According to rev-vdW-DF2, subsurface interstitial H under the Si-terminated hexagonal MoSi₂(101̄1) surface (hydrogen overlayer of 9.8 atoms/nm² (7 per cell), most loosely bound atom at its most stable interstitial site 2.15–4.3 Å deep, others left adsorbed) has a vibrational wavenumber of H in the frozen host (lowest of its three modes) of 757 1/cm, an intermediate frequency among the three frozen-host vibrational modes of the hydrogen atom of 1168 1/cm and a H vibrational frequency (highest of three modes, frozen lattice) of 1311 1/cm.
According to rev-vdW-DF2, H adsorbed on Si/Ti-terminated TiSi(210) (axes b < c < a, the most weakly bound atom of an adsorbed layer of 10.3 H atoms/nm² (10 per cell), with the others left on the surface, most stable site) has a vibrational wavenumber of H in the frozen host (lowest of its three modes) of 660 1/cm, an intermediate frequency among the three frozen-host vibrational modes of the hydrogen atom of 750 1/cm and a H vibrational frequency (highest of three modes, frozen lattice) of 1445 1/cm.